First-principles data

Formula  Space group  Method  Average DOS within approximately ±0.2 eV of the Fermi level [states/eV per atom]
Cd2Al  Cmmm, No. 65  r²SCAN+rVV10  0.305